{"formula": "C", "sg": "Fd-3m", "case": "Hf on C's site, neutral, 1e20 defects/cm³", "xc": "HSE06 (partly with r2SCAN force constants) + T-matrix and Boltzmann transport", "remark": "the same calculation in r2SCAN missed its lab check; from a small supercell, whose images affect the defect strongly", "mean phonon relaxation rate due to defect scattering at 4 THz [ns⁻¹]": 560, "mean phonon relaxation rate due to defect scattering at 6 THz [ns⁻¹]": 930, "mean phonon relaxation rate due to defect scattering at 8 THz [ns⁻¹]": 93, "mean phonon relaxation rate due to defect scattering at 12 THz [ns⁻¹]": 74, "mean phonon relaxation rate due to defect scattering at 16 THz [ns⁻¹]": 150, "mean phonon relaxation rate due to defect scattering at 24 THz [ns⁻¹]": 150}
{"formula": "zinc-blende Ge0.5Si0.5", "case": "substitutional Al on the Si site, ordered cell, defect charge -1, defect density 1e20 cm⁻³, scattering by free carriers not included", "xc": "HSE06 (partly with r2SCAN force constants) + T-matrix and Boltzmann transport", "remark": "the same calculation in r2SCAN missed its lab check on dopants that give free carriers; the change in the bonds probably reaches beyond the atoms calculated; the real, disordered material conducts heat much less well", "mean phonon relaxation rate due to defect scattering at 0.5 THz [ns⁻¹]": 0.0027, "mean phonon relaxation rate due to defect scattering at 1 THz [ns⁻¹]": 0.046, "mean phonon relaxation rate due to defect scattering at 1.5 THz [ns⁻¹]": 0.28, "mean phonon relaxation rate due to defect scattering at 2 THz [ns⁻¹]": 1.4, "mean phonon relaxation rate due to defect scattering at 3 THz [ns⁻¹]": 32, "mean phonon relaxation rate due to defect scattering at 4 THz [ns⁻¹]": 21}